First-principles data

the gas-phase dissociation SeH(CF3) → Se(CF3) + H by CCSD(T)//ωB97X-D3(BJ) (remark: not checked against measurements) → energy required to break the bond at T = 0 K 3.30 eV
the gas-phase dissociation SiH(NiPr2) → SiH + NiPr2 by ωB97M-V//ωB97X-D3(BJ) (remark: not checked against measurements) → energy required to break the bond at T = 0 K 4.05 eV